tetragonal SrNi₂As₂ (I4/mmm, tetragonal) was studied in DFT-r2SCAN, where its density equals 6.46 g/cm³, its cohesive energy equals 4.10 eV/atom and its states at Fermi level equals 0.63 per eV per atom.
orthorhombic AgBiSeCl₂ (Cmcm, orthorhombic) was studied in DFT-HSE06, where its calculated band gap equals 2.0 eV.
tetragonal Pt₂VGa (I4/mmm, tetragonal) was studied in DFT-r2SCAN, where its formation energy equals -0.7 eV/atom.
Within DFT-r2SCAN, tetragonal CaBeH₄ (I4₁/a, tetragonal) is found to have a volume of 9 Å³/atom.
tetragonal Li₄BaTe₃ (P4/mmm, tetragonal) (element: Ba) was studied in PBEsol, harmonic, where its lowest optical phonon at Γ (negative if imaginary) by PBEsol equals 49 cm⁻¹, its highest phonon at Γ without the LO shift by PBEsol equals 387 cm⁻¹, its lowest phonon among the waves that double the cell (negative if imaginary) by PBEsol equals 25 cm⁻¹, its most imaginary phonon (negative, or 0 if there is none) by PBEsol equals 0 cm⁻¹, its top of the phonon spectrum by PBEsol equals 407 cm⁻¹ and its mean phonon frequency by PBEsol equals 188 cm⁻¹.
tetragonal molybdenum ferrite (Fe₂MoO₄) (P4₁22, tetragonal) was studied in r²SCAN+U, where its largest atomic moment equals 3.96 μB, its magnetisation equals 0.29 T and its lead of parallel spins over the best other order equals -107 meV per magnetic atom. Experiment gives Fe2MoO4 (inverse spinel, Fd-3m) a saturation moment per atom of 0.0257 μB (0 K).
monoclinic CsLuHfO₄ (P2₁/m, monoclinic) was studied in DFT-r2SCAN, where its density equals 6.89 g/cm³, its energy above competing phases equals 33 meV/atom and its cohesive energy equals 6.57 eV/atom.
orthorhombic rubidium copper trichloride (RbCuCl₃) (Pbcn, orthorhombic) was studied in DFT-r2SCAN, where its density equals 3.27 g/cm³, its energy above competing phases equals -7 meV/atom and its cohesive energy equals 3.08 eV/atom.
Within r²SCAN+rVV10, tetragonal RbLa₂Br₅ (I4/mcm, tetragonal) is found to have a volume of 31 Å³/atom.
Within HSE06+D3, Zn2TiSe4 (I-42m) is found to have a magnetic moment of 0.0 μB/atom.
monoclinic Dy₄Te₃S₄ (C2/m, monoclinic) was studied in DFT-r2SCAN, where its density equals 6.33 g/cm³ and its energy above competing phases equals -1 meV/atom.
monoclinic CdCrO₃(SO₄) (P2₁, monoclinic) was studied in DFT-r2SCAN, where its bulk modulus equals 20 GPa.